Computed values

MgZnO2:Mo (space group Pmc2₁) with Mo substituting 6.25% of Mg, [Mo_Mg] = 1.3×10²¹ cm⁻³ (ordered alloy, periodic array of neutral dopants, at the undoped r2SCAN lattice, site symmetry 1, no spin-orbit coupling) was studied in TASK on r²SCAN geometries (remark: not checked against measurements; another form is close in energy, and other methods may prefer it; its carriers are neither clearly free nor bound), where its calculated average energy of the second-lowest majority-spin Mo d gap state above the VB edge equals 2.78 eV, its calculated bottom of the second-lowest majority-spin Mo d level in the gap (above the valence band edge) equals 2.78 eV, its calculated top of the second-lowest majority-spin Mo d level in the gap (above the valence band edge) equals 2.78 eV, its filling of the second majority-spin Mo d level in the gap, counted from the bottom equals 100 % and its share on Mo of the second-lowest majority-spin Mo d level in the gap equals 77 %.